Computed values

With PBE0-D3(BJ), we obtain for gaseous YCp3(NH2Me) a molecular dipole moment of 3.97 D, an orbital energy of the HOMO of -5.34 eV, a theoretical E_gap (HOMO-LUMO) of 4.75 eV, a zero-point energy (ZPE) of 838.0 kJ/mol, a standard-state entropy at 298 K of 572 J/(mol K) and a harmonic wavenumber of the most intense infrared absorption of 790 cm⁻¹. With r2SCAN with HSE06 band edges, we obtain for interstitial Al in alpha-quartz GeO2 [P3121] (remark: a lower state may be missing) a zero-phonon line for electron capture in charge state +2 of 2.86 eV, a Franck–Condon shift for electron capture at charge +2 of 1.13 eV, an average vibrational quantum for electron capture by a centre of charge +2 of 46 meV, a S (Huang–Rhys, lower bound) for e⁻ capture at q = +2 of 24.4, a classical energy barrier to non-radiative electron capture by the defect in charge state +2 of 0.66 eV and a PL band width W(300 K) for electron capture by the +2 state of 0.64 eV. Calculations on a neutral Pd atom interacting with a neutral I atom in vacuum (lowest state found, a positive value means I is the positive end of the dipole) with scalar-relativistic r2SCAN yield a μ at 0.35 Å separation of -3.02 D, a μ at 0.4 Å separation of -0.60 D, a μ at 0.45 Å separation of -3.81 D, a μ at 0.5 Å separation of -3.84 D, a μ at 0.6 Å separation of 2.17 D and a μ at 0.7 Å separation of 1.11 D. With PBE0-D3(BJ)//ωB97X-D3(BJ), we obtain for the gas-phase dissociative ionization e⁻ + TiCl3(acac) → TiCl3 + acac⁺ (rearranged) + 2 e⁻ (acac: acetylacetonato) (remark: not checked against measurements) an Eth (thermochemical, 0 K) of 12.11 eV. With HSE06 on r2SCAN geometries, we obtain for an O atom (neighbours Ga at 1.87 Å (which has 4 O), Zn at 1.99 Å (4 O), In at 2.09 Å (4 O), Zn at 2.28 Å (5 O); 3.78 Å from the defect) at an O vacancy holding one H (charge 0; as H on metal; the missing O was bonded to 2 In and 2 Zn; nearest metals In at 1.9 Å, Zn at 2.0 Å, Zn at 2.2 Å, In at 2.7 Å and Zn at 3.5 Å) in non-crystalline In–Ga–Zn oxide with [In]:[Ga]:[Zn] = 1:1:2 (remark: not checked against measurements; a learned potential made the glass; this form is never the stable one in HSE06) a Fermi contact coupling A_iso of ¹⁷O of -41.9 MHz, a ¹⁷O hyperfine principal value (smallest in magnitude) of -32.0 MHz, a principal value of A(¹⁷O) with the second-largest magnitude of -32.3 MHz and a ¹⁷O hyperfine tensor eigenvalue of greatest magnitude of -61.4 MHz. Calculations on the F_O–Va_Ga complex in β-Ga2O3 [C2/m] (charge -2, on the Ga site with 4 O at 1.84 to 1.87 Å, the Ga site with 4 O at 1.84 to 1.87 Å, the Ga site with 4 O at 1.84 to 1.87 Å and the O site with 3 Ga at 1.84 to 1.94 Å) with r²SCAN (remark: such values missed their lab check) yield an initial-state O 1s core-level binding-energy shift relative to the perfect crystal, averaged over 2 atoms 4.0 Å from the defect center of -1.15 eV and an O 1s initial-state CLS (binding-energy scale, perfect-crystal reference) of one atom at a distance of 5.6 Å from the defect centre of -1.91 eV. With r2SCAN-D4/SMD//B3LYP-D4 with no outer waters, we obtain for the aqueous conversion of [Zr(C2F3O2)(OH)3(H2O)2] (distorted octahedral, singlet, ligand bound by 1 carboxyl O) to [Zr(C2F3O2)(OH)3(H2O)3] (pentagonal bipyramidal, singlet, ligand bound by 1 carboxyl O) (balanced by liquid water; ligand, in any protonation state: trifluoroacetate) (remark: not checked against measurements) a standard Gibbs energy change (ΔG°, 25 °C) of 35.9 kJ/mol. Calculations on the reaction O-H* + O-W(NtBu)2(NMe2)* → (O)2W(NtBu)2* + HNMe2 (later ligand exchange; following O-H* + W(NtBu)2(NMe2)2 → O-W(NtBu)2(NMe2)* + HNMe2; the grafted W is bonded to one O of the surface) on a-SiO2 surface, OH coverage 4.1 nm⁻² (A = 1.45 nm² per surface cell) with ωB97M-V//r2SCAN+rVV10 (remark: not checked against measurements; may be largely strain; one patch of a glass that a learned potential made) yield a ΔE_rxn (separated products) of 0.72 eV, an E_rxn, adsorbed final state, no desorption of -0.12 eV and an energy required to desorb the gaseous product of 0.84 eV. With PBEsol on HSE06 geometries, we obtain for the point defect Va_Si in ZrSiO4 [I41/amd] (charge -3, spin 1/2, about Cs symmetry, nucleus: Zr with 8 O at 1.98 to 2.41 Å, 2.15 Å from the atom with the most spin) (remark: this charge is never the stable one; the isotropic part lacks core polarization) a ⁹¹Zr anisotropic hyperfine coupling constant b (A∥ = a + 2b) of -2.10 MHz. Calculations on one Ti atom on a free-standing 1H-MoSe2 sheet missing one complete MoSe_6 trigonal prism with HSE06+rVV10 on r2SCAN+rVV10 geometries (remark: not checked against measurements; may not be converged; the empty opening is metastable; leaving the opening costs more) yield an Eb for penetration through the sheet, from the most stable site of 0.83 eV. With rev-vdW-DF2, we obtain for CHC adsorbed on Ru(0001) precovered with 5.9 N per nm² (1.02 nm² cell) a minimum bond length from adsorbed-species carbon to surface ruthenium of 1.99 Å, a r(C–C) within the adsorbate of 1.37 Å and an intramolecular C–H bond length of the adsorbed species of 1.09 Å. Calculations on methoxo(methyl)bis(methylcyclopentadienyl)hafnium adsorbed on a full inhibitor layer of butylphosphonic acid (bound by BuPO3H2 + OH* → PC4H10O3* + H2O; 3.3 per nm²) on amorphous HfO2 with 6.7×10¹⁴ OH/cm² (A = 1.19 nm² per cell) with transition-state theory on HSE06-D3(BJ)//r2SCAN+rVV10 (remark: not checked against measurements; one patch of a glass that a learned potential made; with estimated vibrations) yield an Arrhenius activation energy Ea,des for desorption of the intact molecule, T = 250 °C of 0.81 eV, a decadic logarithm of the molecular desorption rate constant in s⁻¹ at 150 °C of 9.0, a decadic logarithm of the molecular desorption rate constant in s⁻¹ at 250 °C of 10.9 and a decadic logarithm of the molecular desorption rate constant in s⁻¹ at 350 °C of 12.2. With r2SCAN-D4//ωB97X-D3(BJ), we obtain for dissociative ionization of gaseous TaOBr into TaO + Br⁺ + 2 e⁻ by electron impact (remark: not checked against measurements; a ground state's spin is unsure) an Eth (thermochemical, 0 K) of 15.85 eV. With rev-vdW-DF2, we obtain for the reaction NHNH* → 2 NH* on Rh(111) (remark: this method missed its lab check) an Ea from the adsorbed reactant of 0.78 eV and an ETS relative to the gas-phase reactant of -1.23 eV. With HSE06 on r2SCAN geometries, we obtain for an O atom (neighbours Ga at 1.88 Å (which has 4 O), Ga at 1.90 Å (5 O), Zn at 2.03 Å (5 O); H at 2.10 Å; 2.1 Å from the defect) at interstitial H (charge 0; as H on metal; nearest metals Zn at 1.7 Å, Ga at 1.9 Å, In at 2.9 Å, Ga at 3.1 Å and In at 3.1 Å) in non-crystalline In–Ga–Zn oxide with [In]:[Ga]:[Zn] = 2:2:1 (remark: a learned potential made the glass; the structure isn't a minimum in HSE06; this form is never the stable one in HSE06) a Fermi contact coupling A_iso of ¹⁷O of -52.0 MHz, a ¹⁷O hyperfine principal value (smallest in magnitude) of -23.0 MHz, a principal value of A(¹⁷O) with the second-largest magnitude of -25.0 MHz and a ¹⁷O hyperfine tensor eigenvalue of greatest magnitude of -109 MHz. Calculations on the reaction CF2=CH(g) + e⁻ → C2HF⁺(g) + F(g) + 2e⁻ (parent molecule: 2,2-difluorovinyl radical) with PBE0-D3(BJ)//ωB97X-D3(BJ) (remark: not checked against measurements) yield an Eth (thermochemical, 0 K) of 13.84 eV. Calculations on an O atom (of a hydroxyl; neighbours Ga at 1.94 Å (which has 4 O), Zn at 2.08 Å (4 O), In at 2.46 Å (5 O); H at 0.979 Å; 0.98 Å from the defect) at interstitial H (charge -1; as a hydroxyl; nearest metals Ga at 2.4 Å, In at 2.4 Å, Zn at 2.4 Å, In at 2.7 Å and Ga at 3.4 Å) in melt-quenched amorphous InGaZnO4 (quench rate 3 K/ps) with LAK on r2SCAN geometries (remark: such values missed their lab check; a learned potential made the glass; metals trap two of the electrons, and in HSE06 such forms are almost never as stable as charge +1; includes a lasting rearrangement of the glass) yield a ¹⁷O NMR quadrupolar coupling parameter C_Q of -5.50 MHz and a quadrupole asymmetry parameter η of 0.18. With RPA@PBEsol//r2SCAN+rVV10, we obtain for AlMe2Cl adsorbed on fluorinated α-Al2O3(0001), with 15.3 bridging F per nm² (not dissociated, surface concentration 0.73E14 cm-2) (remark: not checked against measurements; counts from the monomer, though the vapour can be largely dimers) an Ead (negative values indicate attraction to the surface) of -0.25 eV. With RPBE, we obtain for interfacial Ti in the Cu(111)/N-TaN(0001) coincidence interface (N-terminated TaN, WC structure type) (interfacial solute density of one atom per 0.66 nm², 4:3 surface cells in coincidence at 30°, TaN side strained by -0.6% and -0.6%) (remark: the same calculation in r2SCAN missed its lab check; an idealized interface, with no sites tried inside the TaN; the two sides sheared, so it depends on the coverage; the fracture surfaces are metastable) a free-surface minus interface segregation energy per solute atom (Rice-Wang, negative = embrittling), with the solute on the TaN fracture surface of -0.24 eV. With r2SCAN on r2SCAN+rVV10 geometries, we obtain for the reaction Al-N + NH3 → Al-NH2 + H-N of one molecule with one Al-N bond in amorphous AlN (at one 1.9 Å bond picked as typical, with the attacked Al bonded to 4 N, and the leaving N to 4 Al at angles of 112°, 116° and 121° to the bond) (remark: the same calculation in r2SCAN+rVV10 missed its lab check on reaction energies; a learned potential made the glass; other bonds change too; the search is unsure in glasses with a metal; the attacked bond doesn't fully break) a reaction energy relative to the gas-phase molecule and the pristine glass (negative = exothermic) of 2.06 eV. Calculations on IrIn2 [Fddd] (structure optimized with r2SCAN, axes chosen so that c > b > a) with LAK + Boltzmann transport with a constant mean free path (remark: the same calculation in r2SCAN missed its lab check) yield an ordinary RH at 295 K (H ∥ a, low-field limit, negative if electron-like) of -1.31 ×10⁻¹⁰ m³/C, a weak-field ordinary Hall coefficient at 295 K with the magnetic field along the b axis of 4.25 ×10⁻¹⁰ m³/C, a RH (ordinary, B → 0, B ∥ c, T = 295 K, negative if electron-like) of 0.241 ×10⁻¹⁰ m³/C and a 295 K ordinary Hall coeff. (low field, avg. over directions, − for electrons, + for holes) of 1.06 ×10⁻¹⁰ m³/C. Calculations on the gas-phase dissociative ionization e⁻ + AsMe2(NCO) → AsMe(NCO) + CH3⁺ + 2 e⁻ with CCSD(T)//ωB97X-D3(BJ) (remark: not checked against measurements) yield an Eth (thermochemical, 0 K) of 12.53 eV. With rev-vdW-DF2, we obtain for the reaction Ti(N(CH3)2)2(CH3)Cl* + H* → Ti(N(CH3)2)2Cl* + CH4* on Al-terminated γ-TiAl(110) (remark: this method puts whole depositions too far uphill) an energy of reaction with all species adsorbed separately of -0.11 eV. With r2SCAN+rVV10, we obtain for a gain peak (mostly the scissor of BH2 bonded to Si) in the infrared difference spectrum (after less before, reacting groups only, field normal to the surface, 20 cm-1 line width) of the step BH3(g) → BH2* + H* (at the two atoms of one dimer (bare Si and bare Si)) on bare silicon (001) surface with a 2×1 reconstruction (in-plane cell area of 2.4 nm²) (remark: the product may have lower forms) a ν̃_harm of 1103 cm⁻¹. With r²SCAN, we obtain for the point defect Al_Si in HfSiO4 [I41/amd] (total magnetization (μB): 1 for q = 0, 0 for q = -1) (remark: the same atoms are lower as another defect; this method missed its lab check) a trap level Et − Ev (0/−) of 0.15 eV and a trap depth Ec − Et (0/−) of 5.84 eV. Calculations on hfac* + H2O* → Hhfac* + OH* on Cu(111) (Hhfac: hexafluoroacetylacetone (enol), hfac: hexafluoroacetylacetonate) with rev-vdW-DF2 (remark: not checked against measurements) yield an energy of reaction with all species adsorbed separately of 0.11 eV. With r2SCAN-D4/SMD//B3LYP-D4 with no outer waters, we obtain for the aqueous equilibrium [Al(H2O)6]³⁺ + C2H4O7P2⁴⁻ ⇌ [Al(C2H5O7P2)(OH)(H2O)3]⁻ + 2 H2O (ligand, in any protonation state: 1-hydroxyethane-1,1-diphosphonate) (remark: the same calculation in ωB97M-V/SMD missed its lab check; the method's mean absolute error on like measurements is 8.8 log units) a binding constant expressed as log10 K at 25 °C of 50.2. Calculations on a neutral Li atom interacting with a neutral S atom in vacuum (most stable electronic state found, E = 0 for the dissociated atoms) with scalar-relativistic PBE0 (remark: not checked against measurements) yield an interaction energy at a separation of 0.05 Å of 9862.8 eV, an interaction energy at a separation of 0.07 Å of 6307.7 eV, an interaction energy at a separation of 0.1 Å of 3763.7 eV, an interaction energy at a separation of 0.125 Å of 2651.2 eV, an interaction energy at a separation of 0.15 Å of 1962.1 eV and an interaction energy at a separation of 0.2 Å of 1197.7 eV. With scalar-relativistic Hartree-Fock, we obtain for a neutral Ga atom interacting with a neutral Rh atom in vacuum (head-on impact, CM-frame energies, lowest electronic state obtained) (remark: not checked against measurements) a distance of closest approach r0 at E = 3000 eV of 0.447 Å. Calculations on W on Si's site in zinc-blende SiGe [F-43m] (an ordered alloy, net spin 2 μB at charge 0 and 1 μB at charge -1) with HSE06 (remark: the same atoms are lower as another defect; the spin is unsure; such values missed their lab check) yield a full width at half maximum of the emission band at 0 K for hole capture at charge -1 of 0.08 eV. With B3LYP-D4/C-PCM, we obtain for the ring-opening reaction between aqueous HF2⁻ and the strained-SiO2 model compound Si(OH)2O(SiH2O)2 via Si–O scission at Si(OH)2-O (microsolvated by 3 extra waters, 1 mol/L etchant, associative route) (remark: this method missed its lab check) a ΔG(lower → upper point) at T = 25 °C using the barrier-determining pair from ωB97M-V of 46.2 kJ/mol. Calculations on YPd5Al2 [I4/mmm] (r²SCAN geometry) with r²SCAN yield a ρλ along the a axis at constant λ of 17.3 ×10⁻¹⁶ Ω m², a c-axis ρ₀λ figure of merit in the constant-mean-free-path approximation of 35.3 ×10⁻¹⁶ Ω m² and a resistivity-mean free path product ρλ in the constant-λ approximation (from the orientationally averaged conductivity) of 20.8 ×10⁻¹⁶ Ω m².